Calculated properties

formula & method & remark & rate per path of descending the step by a hop (25 °C) [s⁻¹] & rate per path of descending the step by a hop (100 °C) [s⁻¹] & rate per path of descending the step by a hop (250 °C) [s⁻¹] & rate per path of descending the step by a hop (400 °C) [s⁻¹] \\
\hline
one Mg adatom at the A step of Ti(0001), the step with a square microfacet & transition-state theory on PBEsol & the same calculation in r2SCAN+rVV10 missed its lab check on barriers & 0.10 & 53 & 67000 & 3.5e+06 \\